Simulation summary

formula  symmetry  case  theory  result
Al2Ga3InN6  No. 8  -2% uniaxial strain along [100]  DFT (PBEsol)  mean electron effective mass 0.20 electron masses
Sn2Zr2SSe7  -  two-dimensional (2D) nanosheet, +2.4% uniaxial strain in its plane, at right angles to a shortest lattice vector  DFT (PBEsol)  work function 5.91 eV